Simulation summary

| formula | space group | functional | result |
|---|---|---|---|
| Li2TiOF4 | Pnma | r2SCAN+rVV10 | computed smallest direct gap 4.67 eV |
| CuTaSi | Pnma | r2SCAN meta-GGA | D_calc 10.96 g/cc; E_compound − E_competing phases 15 meV per atom; cohesive energy Ec 5.93 eV per atom; DOS at EF 0.09 per eV per atom |
| IrTe₂ | Pnma | r2SCAN meta-GGA | width of the energy window where the principal components of Re ε differ in sign 0.16 eV; chroma in the L*a*b* color space 1; L* colour parameter 78; redness (a*) -1; CIELAB yellow-blue coordinate b* -1; plasma energy (minimum over polarisation directions) 0.89 eV |
| SiO(SO3) | Pnma | HSE06 hybrid DFT | computed smallest direct gap 7.09 eV |